## a single Ta adatom at an A step (with a square microfacet) of Re(0001)
transition-state theory on r²SCAN+rVV10 results
remark: this method missed its lab check on barriers; the prefactor is assumed, and may be tenfold off
rate per path of descending the step by exchange (25 °C): 250 s⁻¹
rate per path of descending the step by exchange (100 °C): 24000 s⁻¹
rate per path of descending the step by exchange (250 °C): 4.5e+06 s⁻¹
rate per path of descending the step by exchange (400 °C): 8.2e+07 s⁻¹